Simulation summary

With SevenNet-l3i5 (machine-learned potential), we obtain for SrBa2F6 in #164 a cell volume per atom of 19.3 Å^3/atom.